First-principles data

La₂Ge₂S [R3̄m] by PET-OMAD-S (machine-learned potential) -> polycrystalline shear modulus in the Voigt-Reuss-Hill approximation 16.44 GPa, Hill Young's modulus EH 45.92 GPa, elastic modulus C11 96.15 GPa, elastic modulus C12 71.08 GPa, elastic modulus C13 58.92 GPa, elastic modulus C33 96.53 GPa
Hf₅ScRu₄Ga₂ [I4/mmm] by PET-OMat-S (machine-learned potential) -> polycrystalline shear modulus in the Voigt-Reuss-Hill approximation 65.78 GPa, Hill Young's modulus EH 171.8 GPa, max. Γ phonon freq. (computed cell) 257.8 1/cm, mixing energy relative to Sc₃Ru₂Ga and Hf₃Ru₂Ga in the P4/mmm structure -6.743 meV atom⁻¹, Voigt-Reuss-Hill Poisson ratio ν_VRH 0.306, speed of sound (longitudinal, polycrystalline) 4.476 km s⁻¹
Ti₃Cu [Fm3̄m] by MACE-MPA-0 (machine-learned potential) -> polycrystalline shear modulus in the Voigt-Reuss-Hill approximation 31.88 GPa, Hill Young's modulus EH 86.64 GPa, elastic modulus C11 123.0 GPa, elastic modulus C12 91.99 GPa, elastic modulus C44 51.40 GPa, Voigt-Reuss-Hill Poisson ratio ν_VRH 0.359
RuRhZnSn [F4̄3m] by HSE06 hybrid DFT (remark: doubtful: differences from other cells or methods may come from unequal k-meshes, smearings or other settings) -> polycrystalline shear modulus in the Voigt-Reuss-Hill approximation 101.5 GPa, Hill Young's modulus EH 260.8 GPa, elastic modulus C11 319.5 GPa, elastic modulus C12 143.6 GPa, elastic modulus C44 111.7 GPa
Cu₄P [I4/m] by MACE-MPA-0 (machine-learned potential) -> polycrystalline shear modulus in the Voigt-Reuss-Hill approximation 28.78 GPa, Hill Young's modulus EH 80.39 GPa, elastic modulus C11 168.3 GPa, elastic modulus C12 117.5 GPa, elastic modulus C13 116.9 GPa, elastic modulus C33 137.1 GPa
MgZnSiS₄ [Imma] by PET-OMat-S (machine-learned potential) -> polycrystalline shear modulus in the Voigt-Reuss-Hill approximation 37.60 GPa, Hill Young's modulus EH 97.36 GPa, max. Γ phonon freq. (computed cell) 445.3 1/cm, mixing energy relative to Mg₂SiS₄ and Zn₂SiS₄ in the Fd3̄m structure 2.016 meV atom⁻¹, Voigt-Reuss-Hill Poisson ratio ν_VRH 0.295, speed of sound (longitudinal, polycrystalline) 6.431 km s⁻¹
SnGeSi₈ [Cm] by DFT (PBEsol) -> polycrystalline shear modulus in the Voigt-Reuss-Hill approximation 54.60 GPa, Hill Young's modulus EH 134.5 GPa, max. Γ phonon freq. (computed cell) 491.9 1/cm, mixing energy relative to GeSi₄ and SnSi₄ in the C2/m structure 4.407 meV atom⁻¹, Voigt-Reuss-Hill Poisson ratio ν_VRH 0.232, Vickers hardness (empirical model) 8.244 GPa
TlCdRhF₆ [P312] by DFT (PBEsol) -> polycrystalline shear modulus in the Voigt-Reuss-Hill approximation 10.86 GPa, Hill Young's modulus EH 29.42 GPa, elastic modulus C11 62.83 GPa, elastic modulus C12 41.06 GPa, elastic modulus C13 24.46 GPa
Ni₂AgAl₃ [P4/mmm] by PET-OMat-S (machine-learned potential) -> polycrystalline shear modulus in the Voigt-Reuss-Hill approximation 52.32 GPa, Hill Young's modulus EH 138.5 GPa, elastic modulus C11 184.1 GPa, elastic modulus C12 106.9 GPa, elastic modulus C13 111.2 GPa, elastic modulus C33 154.2 GPa
Sr₃As₂ (strontium arsenide) [P3̄m1] by PET-MAD-S 1.6 (machine-learned potential) (remark: doubtful: it relaxed to a cell whose proportions differ from the given one's by over 8%) -> polycrystalline shear modulus in the Voigt-Reuss-Hill approximation 14.94 GPa, Hill Young's modulus EH 38.60 GPa, elastic modulus C11 66.77 GPa, elastic modulus C12 29.80 GPa, elastic modulus C13 29.69 GPa, elastic modulus C33 25.47 GPa
Zn₃AsCl₃ [Pm] by PET-OMAD-S (machine-learned potential) -> polycrystalline shear modulus in the Voigt-Reuss-Hill approximation 12.48 GPa, Hill Young's modulus EH 32.54 GPa, Voigt-Reuss-Hill Poisson ratio ν_VRH 0.304, speed of sound (longitudinal, polycrystalline) 3.522 km s⁻¹, polycrystalline transverse sound velocity 1.868 km s⁻¹, Debye temperature from elastic constants 212.5 K
CoCuAu₈ [Cmmm] by PET-OMat-S (machine-learned potential) (remark: not the ground state; doubtful: it relaxed to a cell whose proportions differ from the given one's by over 8%) -> polycrystalline shear modulus in the Voigt-Reuss-Hill approximation 16.97 GPa, Hill Young's modulus EH 48.84 GPa, Voigt-Reuss-Hill Poisson ratio ν_VRH 0.439, speed of sound (longitudinal, polycrystalline) 3.042 km s⁻¹, polycrystalline transverse sound velocity 1.003 km s⁻¹, Debye temperature from elastic constants 132.9 K
hcp Fe [P63/mmc] by PET-OMAD-S (machine-learned potential) -> polycrystalline shear modulus in the Voigt-Reuss-Hill approximation 175.6 GPa, Hill Young's modulus EH 442.4 GPa, elastic modulus C11 555.7 GPa, elastic modulus C12 183.9 GPa, elastic modulus C13 173.1 GPa, elastic modulus C33 588.4 GPa [expt.: Fe (Im-3m): shear modulus 81.4 GPa (293 K); Fe (α, bcc, Im-3m): Young's modulus 207 GPa (298 K)]
Sn₃Ge₃Se₄Te₂ [Cm] by DFT (PBEsol) -> polycrystalline shear modulus in the Voigt-Reuss-Hill approximation 24.79 GPa, Hill Young's modulus EH 61.80 GPa, Voigt-Reuss-Hill Poisson ratio ν_VRH 0.246, speed of sound (longitudinal, polycrystalline) 3.458 km s⁻¹, polycrystalline transverse sound velocity 2.006 km s⁻¹, Debye temperature from elastic constants 224.6 K
Al₆P₂As₃Sb [P4̄m2] by DFT (PBEsol) -> polycrystalline shear modulus in the Voigt-Reuss-Hill approximation 38.82 GPa, Hill Young's modulus EH 98.91 GPa, elastic modulus C11 133.4 GPa, elastic modulus C12 31.17 GPa, elastic modulus C13 55.27 GPa
Au₂InAlS₂Se₂ [P1] by MACE-MPA-0 (machine-learned potential) -> polycrystalline shear modulus in the Voigt-Reuss-Hill approximation 12.01 GPa, Hill Young's modulus EH 30.35 GPa, Voigt-Reuss-Hill Poisson ratio ν_VRH 0.263, speed of sound (longitudinal, polycrystalline) 2.479 km s⁻¹, polycrystalline transverse sound velocity 1.405 km s⁻¹, Debye temperature from elastic constants 157.3 K
Cs2Na3AgF6 [C2] by SevenNet-l3i5 (machine-learned potential) -> polycrystalline shear modulus in the Voigt-Reuss-Hill approximation 13.65 GPa, Hill Young's modulus EH 35.75 GPa, Voigt-Reuss-Hill Poisson ratio ν_VRH 0.310, speed of sound (longitudinal, polycrystalline) 3.478 km s⁻¹, polycrystalline transverse sound velocity 1.826 km s⁻¹, Debye temperature from elastic constants 228.6 K
CaIn2S3O [Cm] by SevenNet-l3i5 (machine-learned potential) -> polycrystalline shear modulus in the Voigt-Reuss-Hill approximation 24.65 GPa, Hill Young's modulus EH 63.91 GPa, Voigt-Reuss-Hill Poisson ratio ν_VRH 0.296, speed of sound (longitudinal, polycrystalline) 4.524 km s⁻¹, polycrystalline transverse sound velocity 2.434 km s⁻¹, Debye temperature from elastic constants 289.8 K
Ba₄As₂ClBr [P2/m] by SevenNet-l3i5 (machine-learned potential) -> polycrystalline shear modulus in the Voigt-Reuss-Hill approximation 14.14 GPa, Hill Young's modulus EH 36.54 GPa, Voigt-Reuss-Hill Poisson ratio ν_VRH 0.292, speed of sound (longitudinal, polycrystalline) 3.286 km s⁻¹, polycrystalline transverse sound velocity 1.782 km s⁻¹, Debye temperature from elastic constants 176.1 K
Cu₂ZnI₄ [I4̄2m] by PET-MAD-S 1.6 (machine-learned potential) -> polycrystalline shear modulus in the Voigt-Reuss-Hill approximation 12.51 GPa, Hill Young's modulus EH 31.99 GPa, elastic modulus C11 32.86 GPa, elastic modulus C12 17.65 GPa, elastic modulus C13 20.24 GPa, elastic modulus C33 35.48 GPa
Ba₂Ca₂Zn₂BiAs₃ [Cm] by MACE-MPA-0+D3(BJ) (machine-learned potential) -> polycrystalline shear modulus in the Voigt-Reuss-Hill approximation 21.77 GPa, Hill Young's modulus EH 56.10 GPa, max. Γ phonon freq. (computed cell) 228.7 1/cm, mixing energy relative to BaCaZnBi₂ and BaCaZnAs₂ in the Cmc21 structure 39.77 meV atom⁻¹, Voigt-Reuss-Hill Poisson ratio ν_VRH 0.289, speed of sound (longitudinal, polycrystalline) 3.646 km s⁻¹
CdMg₄S₂Se₃ [R3m] by MACE-MPA-0+D3(BJ) (machine-learned potential) -> polycrystalline shear modulus in the Voigt-Reuss-Hill approximation 15.86 GPa, Hill Young's modulus EH 43.28 GPa, elastic modulus C11 81.84 GPa, elastic modulus C12 43.30 GPa, elastic modulus C13 35.85 GPa, elastic modulus C33 84.37 GPa
Y₂Rh₄AlGa₃ [Amm2] by PET-MAD-S 1.6 (machine-learned potential) -> polycrystalline shear modulus in the Voigt-Reuss-Hill approximation 48.53 GPa, Hill Young's modulus EH 129.1 GPa, max. Γ phonon freq. (computed cell) 363.7 1/cm, mixing energy relative to YRh₂Ga₂ and YRh₂Al₂ in the I4/mmm structure -4.550 meV atom⁻¹, Voigt-Reuss-Hill Poisson ratio ν_VRH 0.330, speed of sound (longitudinal, polycrystalline) 4.953 km s⁻¹
CaRhSi₃ [I4mm] by PET-OMAD-S (machine-learned potential) -> polycrystalline shear modulus in the Voigt-Reuss-Hill approximation 34.78 GPa, Hill Young's modulus EH 93.78 GPa, elastic modulus C11 123.2 GPa, elastic modulus C12 90.81 GPa, elastic modulus C13 82.92 GPa, elastic modulus C33 176.6 GPa
Na₂CuAg₃Cl₆ [C2] by DFT (PBEsol) -> polycrystalline shear modulus in the Voigt-Reuss-Hill approximation 3.02 GPa, Hill Young's modulus EH 8.65 GPa, max. Γ phonon freq. (computed cell) 242.3 1/cm, Voigt-Reuss-Hill Poisson ratio ν_VRH 0.433, speed of sound (longitudinal, polycrystalline) 2.674 km s⁻¹, polycrystalline transverse sound velocity 0.919 km s⁻¹
Sc2PdSi2 [P4/mbm] by PET-OMAD-S (machine-learned potential) -> polycrystalline shear modulus in the Voigt-Reuss-Hill approximation 74.45 GPa, Hill Young's modulus EH 183.3 GPa, elastic modulus C11 198.1 GPa, elastic modulus C12 79.41 GPa, elastic modulus C13 73.12 GPa, elastic modulus C33 177.1 GPa
BaAg₂SiTe₃Se [Cm] by SevenNet-0 (machine-learned potential) -> polycrystalline shear modulus in the Voigt-Reuss-Hill approximation 8.23 GPa, Hill Young's modulus EH 22.74 GPa, max. Γ phonon freq. (computed cell) 364.2 1/cm, Voigt-Reuss-Hill Poisson ratio ν_VRH 0.382, speed of sound (longitudinal, polycrystalline) 2.776 km s⁻¹, polycrystalline transverse sound velocity 1.214 km s⁻¹
Ga₂SeTe₂ [Imm2] by MACE-MPA-0 (machine-learned potential) -> polycrystalline shear modulus in the Voigt-Reuss-Hill approximation 16.65 GPa, Hill Young's modulus EH 41.41 GPa, Voigt-Reuss-Hill Poisson ratio ν_VRH 0.244, speed of sound (longitudinal, polycrystalline) 3.099 km s⁻¹, polycrystalline transverse sound velocity 1.804 km s⁻¹, Debye temperature from elastic constants 190.2 K
CuCo₂Al₃ [P4/mmm] by PET-OMat-S (machine-learned potential) -> polycrystalline shear modulus in the Voigt-Reuss-Hill approximation 80.86 GPa, Hill Young's modulus EH 205.4 GPa, elastic modulus C11 230.4 GPa, elastic modulus C12 103.8 GPa, elastic modulus C13 123.2 GPa, elastic modulus C33 184.6 GPa
PbSi3O8 [P2/m] by PET-OMAD-S (machine-learned potential) -> polycrystalline shear modulus in the Voigt-Reuss-Hill approximation 141.4 GPa, Hill Young's modulus EH 352.4 GPa, Voigt-Reuss-Hill Poisson ratio ν_VRH 0.246, speed of sound (longitudinal, polycrystalline) 8.182 km s⁻¹, polycrystalline transverse sound velocity 4.750 km s⁻¹, Debye temperature from elastic constants 747.3 K
BaCd₂AgGe [I4mm] by PET-MAD-S 1.6 (machine-learned potential) -> polycrystalline shear modulus in the Voigt-Reuss-Hill approximation 23.90 GPa, Hill Young's modulus EH 61.66 GPa, elastic modulus C11 79.76 GPa, elastic modulus C12 18.06 GPa, elastic modulus C13 41.76 GPa, elastic modulus C33 86.54 GPa
Hf4AlPC2 [P-6m2] by PET-MAD-S 1.6 (machine-learned potential) -> polycrystalline shear modulus in the Voigt-Reuss-Hill approximation 120.7 GPa, Hill Young's modulus EH 285.9 GPa, elastic modulus C11 292.2 GPa, elastic modulus C12 68.34 GPa, elastic modulus C13 82.24 GPa, elastic modulus C33 312.1 GPa